First-principles data

When unstrained AlAs (F-43m) is measured, the band gap is 2.15 eV (300 K). According to DSH, zinc-blende aluminum arsenide ([001], [110] shear strain component = +3.6%) has a calculated Eg of 2.04 eV.
At the r2SCAN+D3(BJ) level, I₆Li₂Te (P3̄1m) shows a heat of formation of -0.95 eV per atom.